Computed values

Task: estimate the DFT-r2SCAN result for TiHfCAs in P4/mmm.
Answer: average DOS within approximately ±0.2 eV of the Fermi level 0.396 states/eV per atom, ⟨v<sub>F</sub>⟩ 5.676 10⁵ m/s, VRH shear modulus G 108.0 GPa, E<sub>Hill</sub> 265.1 GPa, C<sub>11</sub> 282.6 GPa and C<sub>12</sub> 119.4 GPa